First-principles data

## TaNb2Ru (F-43m), on the lattice of TaV2Ru
DFT (PBEsol) results
dimensionless electron–phonon coupling λel-ph: 0.241
mean free path of electrons at 300 K: 15.74 nm